DFT results

With r2SCAN meta-GGA, we obtain for the silicon adatom on the silicon-terminated (130) face of C49-phase ZrSi₂ (most stable bulk-truncated termination) (remark: not checked against measurements; a lower path may exist; this ideal face wouldn't be stable in equilibrium) an effective attempt frequency ν* (Vineyard) for migration along [001] of 29 THz and a size of the imaginary frequency along the reaction coordinate at the transition state, migration along [001] of 1.2 THz.
With r2SCAN meta-GGA, we obtain for the Si vacancy on Si-terminated MnP-type PdSi(001) (ideal cut, lowest-energy termination) (remark: not checked against measurements; its lowest form is 2 × Si vacancy plus Si adatom; a lower path may exist; a lower form of the defect may exist; may depend on the cell's size; may not be converged with the cell's size; this ideal face wouldn't be stable in equilibrium) an effective attempt frequency ν* (Vineyard) for migration along [010] of 74 THz and a size of the imaginary frequency along the reaction coordinate at the transition state, migration along [010] of 3.6 THz.